First-principles data

According to r2SCAN, Sn₂LaSb (P4/mmm, #123) has a density of states within about 0.2 eV of the Fermi level of 0.553 states/eV per atom.
According to SevenNet-l3i5+D3(BJ) (machine-learned potential), Ga₂NP (P4̄m2, #115) has a lowest optical phonon at the zone centre (negative if imaginary) of 83.00 cm⁻¹.